Simulation summary

According to r2SCAN, Cu on In's site with added H near the interface of amorphous Al2O3 on bixbyite In2O3(001) (3.7 Å into the bixbyite In2O3 from interface 1) (remark: one site in one model; shallow levels aren't counted) has a stable defect charge at EF = 0, with EF measured from the VBM of bixbyite In2O3 of 1 e and a ground-state defect charge q for εF at the conduction-band minimum of In2O3 (bixbyite) of 0.00 e.
According to optB88-vdW//rev-vdW-DF2, the reaction Ru(chd)(CO)3* → Ru(cyclo[CH2CHCHCHCHCH])(CO)3* + H* on Ru(0001) precovered with 3.8 NH per nm² (1.59 nm² cell, chd: 1,3-cyclohexadiene) (remark: the same calculation in rev-vdW-DF2 missed its lab check on clean surfaces' barriers) has an energy barrier for the surface reaction from the adsorbed initial state of 0.74 eV, an ETS relative to the gas-phase reactant of -2.26 eV and a transition-state destabilization relative to the clean surface, both energies referenced to the gas (positive = less stable) of 0.60 eV.